DFT results

Q: What does r2SCAN-L give for LaGe3 (P63/mmc)?
A: The formation energy is -0.5 eV/atom.

Q: What does DFT (PBEsol) give for LaMgPS (R-3m)?
A: The formation energy is -1.4 eV/atom.

Q: What does HSE06 hybrid DFT give for RbLiSnF6 (P312)?
A: The formation energy is -2.9 eV/atom.

Task: estimate the HSE06 hybrid DFT result for CuHfSi (#194).
Answer: formation energy -0.6 eV/atom

Task: estimate the DFT-LDA result for Sc₄AsSe₃ (#65) (remark: doubtful: it includes the strain energy of another functional's geometry).
Answer: formation energy -1.7 eV/atom

Q: What does DFT-LDA give for SnCo₂Ni₅ (#139) (remark: doubtful: it includes the strain energy of another functional's geometry)?
A: The formation energy is -0.1 eV/atom.

Task: estimate the DFT (PBEsol) result for Ca2HfNbSe6 (P4/mmm).
Answer: formation energy -1.0 eV/atom

Q: What does DFT-LDA give for Ge2SeTe (Pmn21)?
A: The formation energy is -0.1 eV/atom.

Task: estimate the DFT-LDA result for UAsSe (#139).
Answer: formation energy -0.9 eV/atom

Task: estimate the r2SCAN meta-GGA result for In₂MgSe₄ (#111).
Answer: formation energy -0.9 eV/atom

Q: What does DFT-LDA give for AlRuSr₂S₆ (#225) (remark: doubtful: it includes the strain energy of another functional's geometry)?
A: The formation energy is -1.1 eV/atom.

Task: estimate the DFT (PBEsol) result for Ti₂PdNi (#6).
Answer: formation energy -0.4 eV/atom

Task: estimate the DFT (PBEsol) result for Sn₂InAg₄Sb (#139).
Answer: formation energy 0.2 eV/atom

Q: What does BEEF-vdW give for YAg3Al2 (Cmmm)?
A: The formation energy is -0.3 eV/atom.

Q: What does rSCAN give for Sn₃HfS₆Te₂ (#156) (remark: doubtful: it includes the strain energy of another functional's geometry)?
A: The formation energy is -0.6 eV/atom.

Task: estimate the DFT (PBEsol) result for CuMgF₆ (#12).
Answer: formation energy -1.8 eV/atom

Task: estimate the BEEF-vdW result for Sn₈AuPt₃ (#148) (remark: doubtful: it includes the strain energy of another functional's geometry).
Answer: formation energy -0.2 eV/atom

Q: What does r2SCAN meta-GGA give for β-KrF2 (P42/mnm) (remark: doubtful: it includes the strain energy of another functional's geometry)?
A: The formation energy is 0.0 eV/atom.
When KrF2 (solid) is measured, the formation enthalpy is 15.5 kJ/mol (298 K).

Q: What does rev-vdW-DF2 give for PtSe₂ (#194)?
A: The formation energy is 0.0 eV/atom.

Task: estimate the BLYP result for B19 IrW (#51).
Answer: formation energy -0.3 eV/atom

Task: estimate the HSE06 hybrid DFT result for In₂SnGeP₄ (#42) (remark: doubtful: it includes the strain energy of another functional's geometry).
Answer: formation energy -0.1 eV/atom

Task: estimate the r2SCAN meta-GGA result for Sr₂P₂O₅ (#71).
Answer: formation energy -2.1 eV/atom

Task: estimate the PET-OMat-S (machine-learned potential) result for Pd4Ni (I4/mmm).
Answer: formation energy 0.0 eV/atom

Q: What does DFT (PBEsol) give for TaNi₂ScO₆ (#146)?
A: The formation energy is -2.2 eV/atom.